(10-10) Ge1 Mg2 surface in P-62m, 12.3 Å thick by hybrid DFT (HSE06) → N(E) within ~0.2 eV of EF 0.189 states/eV per atom
Al2BiSbO8 in Cmmm, neutral Sb-on-Al antisite, 24-atom cell, from the pure elements by DFT (PBEsol) → E_form 4.76 eV
cubic double perovskite Sr2AlNbO6, Rb on the Sr site (Rb_Sr), 1/8 substitution by rMS-RPBEl → theoretical largest energy gap near the Fermi level 3.299 eV, theoretical HOMO-LUMO energy gap ΔEHL 0.000 eV
(110) Au1 In1 Zr1 surface in F-43m, 20.4 Å thick by DFT (r2SCAN) → work function Φ 4.11 eV